Calculated properties

Pd₈Ag₂Al (C2/m) by r2SCAN => ΔE_f -0.26 eV/atom
ScRu₂Ga₂ (P4/mbm) by r2SCAN => ΔE_f -0.53 eV/atom
Y₈IrGe₃Te₄ (R3̄m) by r2SCAN+rVV10 => ΔE_f -1.34 eV/atom
HfPdGa2 (Pnma) by r2SCAN => ΔE_f -0.65 eV/atom
TlPbNpBr₆ (Cc) by r2SCAN+rVV10 => ΔE_f -1.39 eV/atom
La₂In (Cmcm) by r2SCAN => ΔE_f -0.44 eV/atom
CuZn2Ga6 (R3) by r2SCAN => ΔE_f 0.10 eV/atom
ZrPd₆Cu (P4/mmm) by r2SCAN => ΔE_f -0.47 eV/atom
C₂₂H₃₈N₂O₆S₂ (P1̄) by r2SCAN+rVV10 => ΔE_f -0.31 eV/atom
NaAuGe (Imm2) by r2SCAN => ΔE_f -0.33 eV/atom
Ca₂AgSn₅ (I4̄2m) by r2SCAN => ΔE_f -0.33 eV/atom
KCaCl₃ (Pm3̄m) by r2SCAN+rVV10 => ΔE_f -2.57 eV/atom [measured: KCaCl3 (orthorhombic, Pnma): formation enthalpy -1244.3 kJ/mol (298 K)]